[r2SCAN] Mg/Nb co-doped rocksalt GaN with 25% Mg and 12.5% Nb on the cation sites, stress-free, one quasi-random Ga30Mg12Nb6N48 cell (remark: the same calculation in r2SCAN+rVV10 missed its lab check): relative energy with respect to the wurtzite phase = 439.8 meV per formula unit
[PBEsol] Ca/Hf co-doped zinc-blende Al0.67Sc0.33N (2.08% Ca and 2.08% Hf, as fractions of cation sites), stress-free, one quasi-random Al30Sc16HfCaN48 cell (remark: not checked against measurements): relative energy with respect to the wurtzite phase = 117.8 meV per formula unit
[r2SCAN] zinc-blende Al0.83Sc0.17N with charge-compensating vacancies on 2.08% of the cation sublattice and 2.08% of the N sublattice, stress-free, one quasi-random Al39Sc8N47 cell (remark: not checked against measurements): relative energy with respect to the wurtzite phase = 90.8 meV per formula unit
[r2SCAN+rVV10] layered hexagonal AlN alloyed with Y (41.7% of the cation sublattice), flat layers imposed, stress-free, one quasi-random Al28Y20N48 cell (remark: not checked against measurements): relative energy with respect to the wurtzite phase = 157.2 meV per formula unit
[r2SCAN+rVV10] zincblende GaN with 6.25% Ge and 2.08% charge-compensating vacancies on the cation sublattice, stress-free, one quasi-random Ga44Ge3N48 cell (remark: not checked against measurements): relative energy with respect to the wurtzite phase = 17.8 meV per formula unit
[r2SCAN] GaN, layered hexagonal, buckling suppressed by constraint, cation-site dopants Zn (4.17%) and Nb (2.08%), stress-free, one quasi-random Ga45Zn2NbN48 cell (remark: not checked against measurements): relative energy with respect to the wurtzite phase = 447.6 meV per formula unit
[r2SCAN] layered hexagonal Ga0.75Sc0.25N alloyed with Lu (12.5% of the cation sublattice), flat layers imposed, stress-free, one quasi-random Ga30Sc12Lu6N48 cell (remark: not checked against measurements): relative energy with respect to the wurtzite phase = 190.7 meV per formula unit
[HSE06 on r2SCAN+rVV10 geometries] Al0.75Sc0.25N, layered hexagonal, buckling suppressed by constraint, Si dopant on 12.5% and compensating V_cation on 4.17% of cation sites, stress-free, one quasi-random Al28Sc12Si6N48 cell (remark: not checked against measurements): relative energy with respect to the wurtzite phase = 161.2 meV per formula unit
[r2SCAN] layered hexagonal GaN alloyed with Y (16.7% of the cation sublattice), flat layers imposed, stress-free, one quasi-random Ga40Y8N48 cell (remark: not checked against measurements): relative energy with respect to the wurtzite phase = 364.9 meV per formula unit
[HSE06 on r2SCAN+rVV10 geometries] zinc blende AlN with Ca on 8.33% of the cation sites and O on 8.33% of the anion sites, stress-free, one quasi-random Al44Ca4N44O4 cell (remark: not checked against measurements): relative energy with respect to the wurtzite phase = 50.5 meV per formula unit
[HSE06 on r2SCAN+rVV10 geometries] Mg/Mo co-doped rocksalt AlN with 25% Mg and 8.33% Mo on the cation sites, stress-free, one quasi-random Al32Mg12Mo4N48 cell (remark: the same calculation in r2SCAN+rVV10 missed its lab check): relative energy with respect to the wurtzite phase = 93.7 meV per formula unit
[r2SCAN+rVV10] layered hexagonal Al0.75Sc0.25N alloyed with Lu (4.17% of the cation sublattice), flat layers imposed, stress-free, one quasi-random Al34Sc12Lu2N48 cell (remark: not checked against measurements): relative energy with respect to the wurtzite phase = 118.8 meV per formula unit